Calculated properties

[r2SCAN] InGaZnO4 (amorphous, low density, 5.53 g/cm³), O atom (bonded to 1 Ga and 2 Zn; to 1 In, 1 Ga and 2 Zn without the defect; 2.90 Å from the defect) at an O vacancy holding one H (charge -1; as H on metal; the missing O was bonded to 2 In and 1 Ga; nearest metals Ga at 2.0 Å, In at 2.6 Å, In at 2.9 Å, Ga at 2.9 Å and Zn at 3.3 Å) (remark: not checked against measurements; a learned potential made the glass; metals trap two of the electrons, and in HSE06 such forms are almost never as stable as charge +1; without the cell's charged background, about 0.2 eV higher per unit of positive charge; with the core hole its sign may differ): ΔE_B(O 1s, initial state) with respect to the pristine-film O average = -0.64 eV, initial-state oxygen 1s core-electron binding energy minus that of the same atom without the defect = -0.33 eV